Computed values

wurtzite AlN (P6₃mc, #186), Cd incorporated on the Al sublattice (CdAl), charge +1, spin 1, about C1 symmetry, nucleus: Cd with 4 N at 2.08 to 2.23 Å, part of the defect, 2.2 Å from the atom with the most spin
functional: PBEsol on HSE06 geometries
remark: the isotropic part lacks core polarization
Fermi contact coupling constant of ¹¹¹Cd: 179 MHz
axial part (A∥ − a_iso)/2 of the cadmium-111 hyperfine interaction: 18.1 MHz

β-Si₃N₄, Cd incorporated on the Si sublattice (CdSi), charge -1, spin 1/2, about Cs symmetry, nucleus: Cd with 4 N at 2.04 to 2.14 Å, part of the defect, 2.14 Å from the atom with the most spin
functional: PBEsol on HSE06 geometries
remark: the isotropic part lacks core polarization
Fermi contact coupling constant of ¹¹¹Cd: 58.0 MHz
axial part (A∥ − a_iso)/2 of the cadmium-111 hyperfine interaction: 6.33 MHz

wurtzite GaN (P63mc), Cd on Ga's site next to Cd on Ga's site, charge +1, spin 3/2, about C1 symmetry, nucleus: Cd with 4 N at 2.12 to 2.23 Å, part of the defect, 2.17 Å from the atom with the most spin
functional: HSE06 hybrid DFT
remark: the isotropic part lacks core polarization
Fermi contact coupling constant of ¹¹¹Cd: 262 MHz
axial part (A∥ − a_iso)/2 of the cadmium-111 hyperfine interaction: 11.4 MHz